[the bands' velocities (r²SCAN, with PBEsol's spin-orbit correction)] Zr5Sn3O [P63/mcm]: r²SCAN intraband plasma frequency with spin-orbit coupling correction, if any = 2.77 eV
[r²SCAN+rVV10] Sc5GeSe5(010) [C2/m, No. 12]: surface energy γ = 0.69 J/m²
[LDA] ScGe2 [Cmcm, No. 63]: bulk modulus K = 96 GPa
[r²SCAN+U] V6O13 [C2/m, No. 12]: formation energy = -2.40 eV atom⁻¹ [observed: formation enthalpy -1062 kcal/mol (298 K)]
[Meep, on r²SCAN+rVV10] Sc4SiTe3 [P2/c, No. 13]: extinction ratio of the wire grid at 248 nm = 29.0 dB, wire-grid polarizer transmittance at 248 nm = 45 %
[r2SCAN] Bi3ScMo2O12 [C2/c, No. 15]: magnetization M = 0.00 μB/atom
[r2SCAN] ZnInGaTe4 [I-4]: κ_ph,a (300 K, r2SCAN BTE) = 4.62 W/mK, b-axis lattice thermal conductivity at 300 K from the Boltzmann transport equation with r2SCAN = 4.62 W/mK, c-axis κ_lat at 300 K from first-principles Boltzmann transport (r²SCAN) = 3.98 W/mK, phonon mean-free-path at a normalised accumulated thermal conductivity of 0.5 at 300 K (Peierls–Boltzmann equation, r²SCAN) = 84.2 nm, mean κ_lat at 300 K with no phonon–isotope scattering (r2SCAN phonon BTE) = 4.48 W/mK, Γ_4ph/Γ_total of heat-carrying phonons at 300 K (r2SCAN, BTE) = 8.6 %
[r2SCAN] TiV2O7 [Pa-3, No. 205]: density = 2.77 g/cm3, decomposition energy (negative if stable) = -18 meV per atom, cohesive energy E_c = 6.14 eV atom⁻¹
[rev-vdW-DF2] ZrSn(BO3)2 [R-3, No. 148]: magnetization M = 0.00 μB/atom
[r2SCAN] Hf2N [P42/mnm]: magnetization M = 0.00 μB/atom
[HSE06] Sr3Sc2Ge3O12 [Ia-3d, No. 230]: formation energy = -2.76 eV atom⁻¹
[G₀W₀@r²SCAN, with spin-orbit coupling where it matters, averaged at 300 K, over all directions] Bi2TiO5 [Cmc2_1, No. 36]: average hole effective mass (G0W0) = 1.98 m0
[r2SCAN] AgGaO2(320) [Pna2_1, No. 33] (remark: may be polar): surface energy γ = 1.03 J/m²
[HSE06] MgSn(BO3)2 [R-3]: calculated bandgap energy = 5.90 eV
[an optimally tuned hybrid with spin-orbit coupling] SrCu2O2 [I4_1/amd, No. 141]: calculated bandgap energy = 3.66 eV [observed: band gap 3.2 eV (p-type)]
[r2SCAN] Ti6ON5 [C2/m]: minimum over directions of the phonon-limited resistivity ρ at 300 K (r2SCAN, with SOC correction if any) = 31.57 μΩ·cm
[r2SCAN] Cu2BeSnTe4(110) [I-42m, No. 121]: surface energy γ = 0.39 J/m²
[r²SCAN+rVV10] P2Se5 [P21/c], (11-1) surface: surface energy γ = 0.18 J/m²
[Meep, on r²SCAN] Sc3Mo4 [R-3m, No. 166]: extinction ratio of the wire grid at 365 nm = 37.2 dB, wire-grid polarizer transmittance at 365 nm = 66 %
[r2SCAN] ZrGe2O6 [P4_2/mnm, No. 136]: bulk modulus K = 232 GPa
[HSE06, on the structure from r²SCANh, of the electrons alone, at long wavelengths] Tl3TaO4 [Imm2, No. 44]: HSE06 refractive index = 2.097, Δn (HSE06) = 0.029
[r2SCAN] Fe5Ni2(105) [I4/mmm, No. 139]: work function Φ = 4.47 eV
[r²SCAN+rVV10] Hg8Bi(2-12) [P-1, No. 2]: surface energy γ = 0.52 J/m²
[r²SCAN+U] SrMgCrF7 [P21/c], (100) surface: surface energy γ = 0.58 J/m²